DFT results

compound	symmetry	system	theory	result
LaScPt2Ge2	P-3m1	(01-13) surface	r2SCAN	surface energy 1.4 J/m2
tetragonal ordered Cu2Cd0.5Zn0.5SnS4	#111	-	r2SCAN+rVV10	net magnetic moment 0.0 μB/atom
tetragonal ordered Ga0.5Al0.5Sb	#115	-	HSE06	theoretical least direct gap 1.26 eV; theoretical band gap with spin-orbit coupling 0.87 eV
Sr4Al6O13	I-43m	start: r²SCAN, carriers: electrons	G₀W₀@r2SCAN, with spin-orbit coupling where it matters, averaged at 300 K, over all directions	mean electron mass by G0W0 0.41 mₑ
Pd8Ge2P	C2/m	-	r2SCAN	net magnetic moment 0.0 μB/atom
perovskite gadolinium orthogallate	-	-	r2SCAN	formation energy -2.9 eV/atom
orthorhombic Pd4Sr3Sb4	#71	-	r2SCAN	volume 26 Å³/atom
ZrNb5C6	C2/m	-	r2SCAN	density 7.55 g/cm³; energy above competing phases 9 meV/atom; cohesive energy 7.66 eV/atom; states at Fermi level 0.34 per eV per atom